First-principles data

crystal	case	theory	remark	isotropic ²⁹Si hyperfine coupling a [MHz]	axial ²⁹Si hyperfine coupling b (A∥ = a + 2b) [MHz]
elemental silicon	Mn on a lattice site, charge -2, spin 5/2, about Td symmetry, nucleus: Si with 3 Si at 2.33 Å and 1 Mn at 2.43 Å, 2.43 Å from the atom with the most spin, mean of 4 alike	HSE06 hybrid DFT	the isotropic part lacks core polarization	17.6	-0.18